crystal & symmetry & case & method & remark & result \\
\hline
TaReS$_4$ & P$\bar{3}$m1, No. 164 & pressure: 6 GPa & SCAN & - & D(E) averaged from about 0.4 eV below to about 0.4 eV above E$_F$ 0.650 states/eV per atom \\
VMo$_3$C$_2$ & Pc, No. 7 & under biaxial strain of +2% in the (001) plane & DFT (PBEsol) & - & D(E) averaged from about 0.4 eV below to about 0.4 eV above E$_F$ 0.593 states/eV per atom; strain energy 14.69 meV atom⁻¹; mean in-plane stress (negative in compression) 9.912 GPa \\
CoNi$_4$Si$_{10}$ & I4/mmm, No. 139 & -3% uniaxial strain parallel to [100] & DFT (PBEsol) & - & D(E) averaged from about 0.4 eV below to about 0.4 eV above E$_F$ 0.234 states/eV per atom; strain energy 5.794 meV atom⁻¹; uniaxial stress σ (positive in tension) -5.045 GPa \\
In & R-3m & - & DFT (PBEsol) & doubtful & D(E) averaged from about 0.4 eV below to about 0.4 eV above E$_F$ 0.444 states/eV per atom \\
TaNbC$_2$ & P$\bar{6}$, No. 174 & pressure: 8 GPa & DFT (PBE) & - & D(E) averaged from about 0.4 eV below to about 0.4 eV above E$_F$ 0.558 states/eV per atom \\
Fe2CrO4 & Imma & - & DFT (PBEsol) & - & D(E) averaged from about 0.4 eV below to about 0.4 eV above E$_F$ 0.621 states/eV per atom; electron spin polarization in an energy window around E$_F$ -15.16 %; maximum atom-resolved spin moment 3.440 μB \\
Ti$_3$VO$_8$ & Immm, No. 71 & +1% uniaxial strain parallel to [010] & WC & doubtful & D(E) averaged from about 0.4 eV below to about 0.4 eV above E$_F$ 0.283 states/eV per atom; electron spin polarization in an energy window around E$_F$ 88.43 % \\
MnFeCoPt & Pmm2, No. 25 & - & vdW-DF2 & - & D(E) averaged from about 0.4 eV below to about 0.4 eV above E$_F$ 0.984 states/eV per atom; maximum atom-resolved spin moment 2.915 μB \\
Mg2NiH4 & Cmmm & - & DFT (PBE) & - & D(E) averaged from about 0.4 eV below to about 0.4 eV above E$_F$ 0.151 states/eV per atom \\
La2Ag3Cu3Al4 & Amm2 & - & PBE+D3(BJ) & - & D(E) averaged from about 0.4 eV below to about 0.4 eV above E$_F$ 0.435 states/eV per atom \\
MnCu$_2$ & Pnma, No. 62 & +4.5% uniaxial strain parallel to [100] & DFT-LDA & - & D(E) averaged from about 0.4 eV below to about 0.4 eV above E$_F$ 0.738 states/eV per atom; maximum atom-resolved spin moment 3.079 μB \\
Mg10TlIn & C2 & - & revTPSS & - & D(E) averaged from about 0.4 eV below to about 0.4 eV above E$_F$ 0.393 states/eV per atom \\